Computed values

According to r²SCAN+D3(BJ), Ga2In2Te5Se (Cm) has an electron effective mass of 0.12 mₑ.

According to r2SCAN meta-GGA, Cs2CaGeCl6 (Fm-3m) has a calculated bandgap energy of 4.12 eV.

At the DFT (PBEsol) level, Zr3TaC2N2 (R-3m) ((0001) in-plane biaxial strain of -1.5%) (remark: without LO-TO splitting) shows a highest phonon wavenumber at q = 0 (without LO–TO splitting) of 668 cm-1.

According to BEEF-vdW, PbSnSe2 (P4/mmm) (-1.6% biaxial strain in the (001) plane) has a cell volume per atom of 29.1 Å³ per atom.

According to TM, Nb3W3Mo3Mn2Fe (Imm2) has a magnetization M of 0.09 Bohr magnetons per atom.

According to PET-OMAD-S (machine-learned potential), CuAu-ordered Ga2AsP has a direction-averaged lattice contribution to the thermal conductivity at 300 K of 31.90 W/m·K, a lattice thermal conductivity perpendicular to the c axis at 300 K of 33.52 W/m·K, a κL,c(300 K) of 28.67 W/m·K and a Tr(κL)/3 at 300 K with zero isotopic mass variance of 32.53 W/m·K. Experiment gives GaP0.5As0.5 (alloy, F-43m) a thermal conductivity of 0.14 W/(cm K) (polycrystal, 273 K, Te-, Se- or Si-doped, n = 2-4e18 cm-3).

According to WC, CaMgZnWO6 (R3) has a cell volume per atom of 11.5 Å³ per atom.

At the PET-OMAD-S (machine-learned potential) level, intermetallic TiAuZnSn (Pmmm) shows an enthalpy of formation of -0.33 eV per atom.